* clean Si(100)-p(2×2) with buckled dimers, one impact of a neutral 25 eV C atom, normal incidence, impact line 1.79 Å from a top Si atom and 0.84 Å from another Si atom 1.4 Å below the top, slab at 0 K, at peak force on the projectile: r2SCAN (remark: not checked against measurements; one trajectory, not a mean) potential energy (relative to the slab at rest and the projectile far away) 7.58 eV
* bare Si<sub>0.5</sub>Ge<sub>0.5</sub>(100)-p(2×2) with asymmetric dimers, one impact of a neutral 50 eV Ar atom, incident along the normal, aimed at a point 0.1 Å from the highest atom, which is Ge, on a line that passes 0.09 Å from Ge at the top and 1.84 Å from Ge 1.7 Å below the top, slab at 0 K, at the moment of the greatest force on the projectile: r2SCAN (remark: not checked against measurements; one trajectory, not a mean) potential energy (relative to the slab at rest and the projectile far away) 31.35 eV
* ML WS<sub>2</sub>, one impact of a neutral 15 eV Ar atom, impinging along the normal 0.1 Å from the top atom (S), path 0.10 Å from S at the top and 1.73 Å from W sunk 1.6 Å below the top, 0 K substrate, snapshot at maximum force on the projectile: PBEsol on r²SCAN geometries (remark: not checked against measurements; one trajectory, not a mean) potential energy (relative to the slab at rest and the projectile far away) 7.20 eV
* structurally reorganized variant of NH<sub>2</sub>- and NH-bearing amorphous Si<sub>3</sub>N<sub>4</sub>, one impact of a neutral 25 eV Cl atom, normal incidence, impact line 1.12 Å from a N atom 4.2 Å below the top and 0.41 Å from a Si atom 5.2 Å below the top, slab at 0 K, at peak force on the projectile: r²SCAN+rVV10 on r²SCAN geometries (remark: not checked against measurements; one trajectory, not a mean; a learned potential made the glass) potential energy (relative to the slab at rest and the projectile far away) 10.64 eV
* bare Cu(111), one impact of a neutral 35 eV Ar atom, incident along the normal, aimed at a point 0.1 Å from the middle of the widest gap between the top atoms, on a line that passes 1.36 Å from Cu at the top and 1.47 Å from Cu at the top, slab at 0 K, at the moment of the greatest force on the projectile: r2SCAN (remark: not checked against measurements; one trajectory, not a mean) potential energy (relative to the slab at rest and the projectile far away) 16.64 eV